Simulation summary

* VTlRb2Se4 [I-42m]: r2SCAN+rVV10 mean Bader charge (Rb) 0.80 e, mean Bader charge (Tl) 0.52 e, mean Bader charge (V) 1.44 e, mean Bader charge (Se) -0.89 e
* Sc4Ag3 [I4/mmm]: r²SCAN mean Bader charge (Sc) 1.11 e, mean Bader charge (Ag) -1.37 e
* Sr2Ir5B4 [Fmmm]: r²SCAN mean Bader charge (Sr) 1.40 e, mean Bader charge (Ir) -0.59 e, mean Bader charge (B) 0.04 e
* bismuth thiophosphate [P21/c]: r2SCAN+rVV10 mean Bader charge (Bi) 1.44 e, mean Bader charge (P) 1.55 e, mean Bader charge (S) -0.75 e